Simulation summary

- monoclinic Cu$_2$SiS$_3$: hybrid DFT (HSE06) net magnetization 0.00 μ_B/atom
- silver indium selenide (AgIn$_5$Se$_8$) (space group P$\bar{4}$2m): DFT (r2SCAN) net magnetization 0.00 μ_B/atom
- platinum antimonide (Pt$_7$Sb) (space group Fm$\bar{3}$m): DFT (r2SCAN) net magnetization 0.00 μ_B/atom
- YInSn intermetallic (space group Cmcm): DFT (r2SCAN) net magnetization 0.00 μ_B/atom